Simulation summary

Q: What does rSCAN give for tetragonal BiO2 (space group #136) (starting space group Imma) (remark: doubtful: it includes the strain energy of another functional's geometry)?
A: The relative energy (rutile phase = 0) is -1.42 meV per atom.